Computed values

Rb3UNp2Se6 (space group C2/m) | r²SCAN+rVV10 | net magnetic moment 0.92 μB per atom
MgAg6Zn5 (space group Immm) | DFT-r2SCAN | colour CIELAB (L*) 83 | colour CIELAB (a*) 11 | colour CIELAB (b*) 3 | colour CIELAB (C*) 12